Crystal, Space group, Case, Theory, Remark, Result
hydroxylated (0001) surface of α-Al₂O₃ with a bridging OH density of 15.3 nm⁻², -, "reaction O-AlEt2* + O3 → O-AlEt(CH2CH2-OOOH)* (oxidant's insertion; following O-H* + AlEt3 → O-AlEt2* + C2H6; the grafted Al is bonded to one O and one OH of the surface), 1.37 nm² cell", HSE06-D3(BJ)//r2SCAN+rVV10, not checked against measurements, "reaction energy from separated reactants to product -2.32 eV; reaction energy at the most stable site found, from separated reactants to product -2.69 eV"
free-standing (001) slab of monoclinic (P21/c) ZrO₂ with 6 cation layers, -, "2×1 cell, bare, doped with 1 Sr for Zr and 1 O vacancy per 54 Å² cell, dopants in the middle layers", r2SCAN on r2SCAN+rVV10 geometries, not checked against measurements; the doped film is only metastable, solution energy relative to rock-salt SrO and monoclinic ZrO₂ 1.055 eV per Sr; absolute change in vacuum-level offset upon doping 0.58 eV
bare hexagonal La2O3(0001), -, "surface O atom (bonded to 4 La; 0.8 Å below the adsorbate-free surface's top heavy atom) beside reacted HF (split into F (on La) and H (on O)), coverage 0.83 per nm²", r2SCAN ΔSCF on r2SCAN+rVV10 geometries, "its lab check passed, but had no case like this; the substrate's O line converged slowly; other products may be lower", O 1s initial-state shift vs. the substrate line -0.21 eV
CaO (calcium oxide), Fm3̄m, "cleavage along the (100) plane, cut between atomic planes 2.40 Å apart, with Ca and O outermost on both sides", DFT-r2SCAN, -, bonds cut per unit area of the cleavage plane 17.4 per nm²; longitudinal elastic constant normal to the plane 231 GPa
surface-hydroxylated m-HfO₂(1̄11) (2.3 OH_t and 2.3 OH_br per nm²), -, "C atom (in C8H19N2OW; bonded to 3 H and C; one of 6 alike) of the adsorbed product of the step O-W(NtBu)2(NMe2)* + H2O → O-W(NtBu)2(OH)* + HNMe2 (earlier: W(NtBu)2(NMe2)2 binds at O-H and loses NMe2 as HNMe2), coverage 0.76 per nm²", r2SCAN ΔSCF on r2SCAN+rVV10 geometries, not checked against measurements; the product may have lower forms, core-level C 1s binding-energy shift (relative to C bonded to 3 H and C in gaseous W(NtBu)2(NMe2)2) -0.06 eV; initial-state part of the C 1s shift (relative to C bonded to 3 H and C in gaseous W(NtBu)2(NMe2)2) 0.75 eV; final-state (screening) part of the C 1s shift (relative to C bonded to 3 H and C in gaseous W(NtBu)2(NMe2)2) -0.81 eV
"C54-type TiSi₂(001), clean and reconstructed, after O adsorption at 15.3 nm⁻²", -, 1.57 nm² cell, r2SCAN+rVV10, "a rebuilt layer, which a real surface needn't reach; from a provisional projection", average ICOHP of the intact Ti–Si back bonds before surface modification (lifted surface Ti bonded to 3 added O) -1.65 eV; post-modification average ICOHP of the intact back-bonds to Si from a raised surface Ti coordinated to 3 added O -1.78 eV
Co, P6₃/mmc, "freestanding 0.79 nm (0001) film, 4 atomic layers, with 9.6 N atoms/nm² adsorbed in an ordered layer on the top face, 300 K, current along [11-20], by projection on atomic spheres", DFT-PBEsol, a lower magnetic state may have been missed, "fraction of the ballistic conductance carried by the adsorbed N atoms 3.4 %; G_layer/G_total (ballistic, layer 1 from the top) 30.0 %; G_layer/G_total (ballistic, layer 2 from the top) 24.8 %; G_layer/G_total (ballistic, layer 3 from the top) 17.9 %; G_layer/G_total (ballistic, layer 4 from the top) 23.8 %"
N_O accompanied by added H near the interface of an a-SiO₂ layer on a-InGaZnO₄ (model #2), -, 1.5 Å into the amorphous InGaZnO4 from interface 1, DFT-HSE06, one site in one model; a metastable level; the glass itself may hold the carrier; the passivant doesn't stay bonded at the defect; a nearby site is lower; a lower state of another sort isn't counted; includes a wider rearrangement of the stack; an unsure charge correction; its depth differs with its charge; this method missed its lab check, "E(+5/+4) − E_V, with E_V of amorphous InGaZnO₄ 2.20 eV"
Pd₂Si (palladium silicide), P6̄2m, "Ag_{Pd}, the lowest of the inequivalent sites", RPBE on r2SCAN geometries, not checked against measurements, solution energy of Ag relative to bulk Ag and bulk Pd 0.98 eV
zinc-blende AlAs, F-43m, "Be on Al's site next to a vacancy of As, charge +2, C3v symmetry, local vibrational mode: the highest of 2 found about its light atoms, 2-fold degenerate", DFT-r2SCAN, -, mode kinetic energy fraction on the defect Be 0.92; fractional contribution to the mode's kinetic energy from the largest contributor of 3 arsenic atoms 2.21 Å from the defect's beryllium 0.02; fractional contribution to the mode's kinetic energy from the 2nd largest contributor of 3 arsenic atoms 2.21 Å from the defect's beryllium 0.02; kinetic energy distribution (KED) fraction for the 3rd most contributing of 3 As atoms located 2.21 Å from the defect Be 0.02
"IrO₂/o-Hf₀.₅Zr₀.₅O₂/IrO₂ stack in short circuit ((001)-oriented Pca2_1 film, O-terminated (100) electrodes)", -, "8 cation planes thick, ordered alloy, rutile IrO2 strained to fit the film, abrupt single-domain model, polarization counted from cubic fluorite, with 1/2 O added for each outermost cation at its top interface, polarized toward the top interface, reached by spontaneous reversal from the opposite polarity", r2SCAN+rVV10, not checked against measurements, "zero-field out-of-plane polarisation of the structure at the film centre, referenced to the cubic fluorite phase 43.1 μC/cm²; D (mid-film) 40.5 μC/cm²; out-of-plane strain at the film centre with respect to bulk constrained to the same in-plane lattice 0.2 %; bulk-averaged out-of-plane polar cation–anion offset Δz_bulk 0.29 angstrom"
interstitial Si near the interface of SiO2 on Si(001) (model 3), -, "4.2 Å into the amorphous SiO2 from interface 1, bonded to 4 O at charge +2, bonded to 3 O + 1 Si at charge 0", DFT-HSE06, one site in one model; the defect moves or rebonds away from this site; this method missed its lab check, "Hubbard U of the defect level, U_eff, with q = +1 as the middle charge state 0.81 eV"
"lone Ti ad-atom directly on MgO(100), with no layer in between", -, -, HSE06//r2SCAN+rVV10, the same calculation in r2SCAN+rVV10 missed its lab check on barriers, lowest hopping diffusion barrier 0.646 eV
an extra La atom in porous organosilicate glass (SiCOH) with two methyl groups to three Si, -, "charge +1, Fermi level at mid-gap, mean over cells' lowest sites", DFT-r2SCAN, not checked against measurements; the glass is a bond-switching model, formation energy in the La-rich limit (bulk La reference) -0.75 eV; solution energy referenced to the isolated La atom -4.68 eV
Si(100)(2×1) with two H atoms per dimer (one on each Si), -, "etch step H2O2(g) → H2O (near the surface, with no covalent bond to it) + O (on the site's neighbour Si and a further Si), with the surface's Si-Si and P-Si parted (the first reaction of H2O2 near the Si-Si back bond of (*Si)2(*SiH)SiH; doped with P; P in place of a subsurface Si, two bonds from the site), 1.18 nm² cell", r2SCAN+rVV10, "for very heavy doping, and the dopant's effect is uncertain by about 0.1 eV", "Δμ_z per cell (surface with adsorbed products − initial surface, z pointing out of the surface) -0.36 e Å"
"Ge(001)-(2×1):H surface, apart from the reacting sites", -, "reaction PH2* + H* → PH* + H2(g) (elimination from an adsorbed fragment; the group's H leaves with the other site's H) at the two atoms of one dimer (Ge-PH2 and Ge-H), 2.56 nm² cell", r2SCAN+rVV10, not checked against measurements; the path's product lies well above the lowest, reverse activation energy from the adsorbed products 0.05 eV